{"formula": "amorphous InGaZnO4 (cooled at 270 K/ps)", "case": "O atom (of a hydroxyl; neighbours In at 2.12 Å (which has 5 O), Zn at 2.17 Å (5 O), In at 2.37 Å (6 O); H at 0.973 Å; 0.97 Å from the defect) at interstitial H (charge +1; as a hydroxyl; nearest metals Ga at 2.6 Å, Zn at 2.7 Å, In at 2.7 Å, In at 3.0 Å and In at 3.0 Å)", "xc": "r2SCAN ΔSCF", "remark": "a learned potential made the glass; includes a lasting rearrangement of the glass; without the cell's charged background, about 0.2 eV higher per unit of positive charge", "core-electron binding energy shift ΔCEBE of O 1s from the O mean in the defect-free film [eV]": 1.62}